Calculated properties

HSE06 run on Hf2 O8 Ti1 Zr1 (I-4, #82), +2.4% biaxial strain in the (100) plane, other dimensions held finished: calculated smallest direct gap = 5.260 eV
LDA run on zincblende copper monobromide, started as zinc blende finished: energy relative to the P63/mmc structure = -52.53 meV/atom
SevenNet-0 (machine-learned potential) run on Nb2C (Fd-3m) finished: energy of formation = -0.52 eV/atom; vs observed: Nb2C (phase not stated): formation enthalpy = -45.4 kcal/mol (298 K)
r²SCAN run on L21 TiNi2Ga, on the lattice of TiNi2Al finished: mean distance to the nearest neighbour = 2.532 Å, mean distance from the Ga site to its 8 nearest neighbours = 2.532 Å
r²SCAN run on titanium(IV) oxide (TiO2) (P3_121, #152) finished: calculated band gap = 3.89 eV; vs observed: TiO2 (anatase, I41/amd): band gap = 3.2 eV (bulk)
GGA-PBEsol run on löllingite (iron diarsenide) finished: lowest optical phonon at the zone centre (negative if imaginary) = 129.2 cm⁻¹
PBE+rVV10L run on α-cristobalite silicon(IV) oxide (remark: doubtful: it includes the strain energy of another functional's geometry) finished: energy of formation = -2.83 eV/atom; vs observed: formation enthalpy = -909.5 kJ/mol (α-cristobalite, 298 K)
PET-OMat-S+D3(BJ) (machine-learned potential) run on Cd2 I1 P1 (R3m, #160), -1.5% biaxial strain in the (0001) plane finished: volume = 30.6 Å³/atom